DFT results

Within DFT (r2SCAN), MnZr3N5 [P2/m] is found to have a formation energy of -1.50 eV atom⁻¹. TiGa2Sn2 [Pn-3m] was studied in DFT (r2SCAN), where its formation energy equals -0.19 eV atom⁻¹. TaNb2Te5 [No. 12] was studied in rev-vdW-DF2, where its formation energy equals -0.39 eV atom⁻¹. Within DFT (r2SCAN), LaY2GaO6 [Cc] is found to have a formation energy of -3.40 eV atom⁻¹. TiFe3As4 [No. 6] was studied in DFT (r2SCAN), where its formation energy equals -0.30 eV atom⁻¹. Within r²SCAN+rVV10, Bi2SiS5 [No. 14] is found to have a formation energy of -0.51 eV atom⁻¹. Within r²SCAN+U+rVV10, MnSnVO6 [No. 163] is found to have a formation energy of -1.86 eV atom⁻¹. Ni2WAl [No. 2] was studied in DFT (r2SCAN), where its formation energy equals -0.32 eV atom⁻¹. Ta7B2 [No. 26] (ISPIN = 1) was studied in DFT (r2SCAN), where its formation energy equals -0.37 eV atom⁻¹. Hf4Mo3Mn5 [No. 187] was studied in DFT-PBEsol, where its formation energy equals -0.16 eV atom⁻¹. Hf5Ni7Cu5Al3 [No. 160] was studied in DFT-PBEsol, where its formation energy equals -0.43 eV atom⁻¹. HfZnSi2 [Pmma] was studied in DFT (r2SCAN), where its formation energy equals -0.40 eV atom⁻¹.